crystal  symmetry  case  method  remark  E_f [eV atom⁻¹]
ZrNbTi2Si4  Pmmm  -  r2SCAN  -  -0.47
ZrVNi2Si4  P4mm  -  r2SCAN  -  -0.55
Ga2Al4Sb5As  Cm  -  PBEsol  -  -0.14
Ru2PdNi3GeSi2  Amm2  Amm2 order with 33% unlike pairs  SOGGA  doubtful: it includes the strain energy of another functional's geometry  -0.55
Sc3Pt2Ag  P4/mmm  -  MACE-MPA-0 (machine-learned potential)  -  -0.93
Hf3Zr3PtSb2  P-62m  -  LDA  doubtful: it includes the strain energy of another functional's geometry  -0.75
CsCuBr3  I4/mmm  -  PBEsol  -  -1.08
ordered TiBr2.5Cl0.5  Amm2  -  SOGGA  doubtful: it includes the strain energy of another functional's geometry  -1.45
Ag2CdSiSe2Te2  Pc  -  TM  doubtful: it includes the strain energy of another functional's geometry  -0.15
Ag2Se3  Immm  -  RPA@r²SCAN  -  0.14
Zr2SnSe6  P-31m  -  LDA  doubtful: it includes the strain energy of another functional's geometry  -0.94
SnW2Se8  P-3m1  -  SOGGA  doubtful: it includes the strain energy of another functional's geometry  0.17
CaAu4Sn  F-43m  -  r2SCAN  -  -0.41
KH2OCl  Pmma  -  MACE-MPA-0+D3(BJ) (machine-learned potential)  -  -1.60
Ba3NbO5  Immm  -  MS-PBEl  doubtful: it includes the strain energy of another functional's geometry  -2.63
HfZrTaO6  I4mm  -  PBEsol  -  -3.18